Crystal & Space group & System & Method & Result \\
\hline
CaMn$_{2}$Sb$_{2}$ & P$\bar{3}$m1 & Pb at the Sb position, 1 in 12 & PBE & ΔE$_{sub}$ 1.33 eV \\
SbVC$_{2}$ & R3m & ultrathin sheet, 3 layers & HSE06 & calculated energy gap 0.21 eV \\